Computed values

formula, case, functional, remark, electron barrier shift (positive for an increase in effective work function) [eV]
an N vacancy in a stack of amorphous ZrO2 between TiN(001) electrodes with 5.2 more O per nm², "in the electrode's outer plane at interface 1, at a site bonded to 5 Ti, 8.6×10¹³ per cm²", HSE06, one site in one model; the defect moves or rebonds away from this site; includes another atom's leaving its site; includes a wider rearrangement of the stack; only its sign was checked against measurements, -0.21